{"formula": "Ti3CuGa2", "sg": "Cmmm", "xc": "DFT-r2SCAN", "nearest-neighbour bond length d(Ti–Ga) [Å]": 2.73, "nearest-neighbour bond length d(Cu–Ga) [Å]": 2.75, "nearest-neighbour bond length d(Ti–Cu) [Å]": 2.77}